{"compound": "Rh2Se3", "space_group": "Pbcn", "method": "r2SCAN+rVV10", "plasma frequency ωp along a [eV]": 0.60, "b-axis plasma frequency [eV]": 0.53, "unscreened plasma frequency along c [eV]": 0.73, "largest plasma energy ħω_p along any direction [eV]": 0.73}
{"compound": "ZnInAsS", "space_group": "R3m", "method": "derived from AMSET without the carriers' screening of phonons (r2SCAN's bands fitted to HSE06's, with spin-orbit coupling), and from the phonons' Boltzmann equation (r2SCAN)", "maximum p-type thermoelectric figure of merit at 600 K (κL scaled from 300 K)": 0.127}
{"compound": "LaZnGe2", "space_group": "P21/m", "system": "(11-2) surface", "method": "r²SCAN", "workfunction [eV]": 3.87}
{"compound": "Ru2Si3", "space_group": "Pbcn", "system": "temperature: 300", "experimental value": "thermal conductivity = 4 W/(m K) (300 K, lattice part, n-type)", "method": "Boltzmann equation in PBEsol", "PBEsol-BTE ⟨κ_lat⟩ at 300 K [W/m-K]": 3.38, "smallest principal value of the PBEsol BTE lattice thermal conductivity tensor at 300 K [W/m-K]": 2.80, "ratio of κph in the most conductive direction to that in the least conductive (300 K, Boltzmann equation, PBEsol)": 1.51, "average phonon linewidth-to-frequency ratio at 300 K from the Boltzmann transport equation with PBEsol [%]": 2.36, "relative contribution of phonon coherences to the lattice thermal conductivity at 300 K (BTE, PBEsol) [%]": 17.33}
{"compound": "HfCu₂", "space_group": "Imma", "method": "r²SCAN", "average volume per atom [Å^3/atom]": 14.8}
{"compound": "Cu2ZnO4", "space_group": "I41/amd", "system": "temperature: 300", "method": "Boltzmann equation in r2SCAN", "Tr(κL)/3 at 300 K from DFT (r2SCAN) and the Boltzmann transport equation [W/m-K]": 24.00, "lattice thermal conductivity along the least conductive direction at 300 K (BTE, r2SCAN) [W/m-K]": 7.01, "highest-to-lowest directional ratio of lattice thermal conductivity κl at 300 K obtained by solving the BTE with r2SCAN force constants": 4.63, "r2SCAN Boltzmann-equation mean phonon linewidth relative to frequency at 300 K [%]": 1.22, "relative coherence contribution to the lattice thermal conductivity at 300 K (BTE, r2SCAN) [%]": 2.37}
{"compound": "LiCaP", "space_group": "Pnma", "method": "r²SCAN", "net magnetic moment μ [μB per atom]": 0.00}
{"compound": "Sc₂SbS", "space_group": "R-3m", "system": "spin-orbit: if heavy", "method": "the bands' velocities (r2SCAN, with PBEsol's spin-orbit correction)", "plasma energy ħω_p (r2SCAN) [eV]": 3.85}